Benchmark for Na2Mo2O7 (Cmce)

Density
- calculated, r2SCAN+rVV10: 3.79 g/cm³
- calculated, DFT-HSE06: 3.64 g/cm³
- calculated, DFT-r2SCAN: 3.71 g/cm³
- expt.: 3.53 g/cm³ (orthorhombic)

Formation energy
- calculated, r2SCAN+rVV10: -2.22 eV/atom
- calculated, DFT-HSE06: -2.034 eV/atom
- calculated, DFT-r2SCAN: -2.205 eV/atom
- expt.: -2245.1 kJ/mol, or -2.1153 eV/atom (formation enthalpy, 298 K)
- expt.: -2361 kJ/mol, or -2.2246 eV/atom (formation enthalpy, orthorhombic, 298 K)